DFT results

When a (001) slab of monoclinic Al4Hg (No. 11) is calculated with the study of adsorption in HSE06+D4 (starting from r²SCAN's structures), the adsorption energy of O by HSE06+D4 is 2.66 eV. When the (0001) surface of Nb16CuGe4C8Se8 (R3m) is calculated with the study of adsorption in HSE06+D4 (starting from r²SCAN's structures), the adsorption energy of O by HSE06+D4 is 2.70 eV.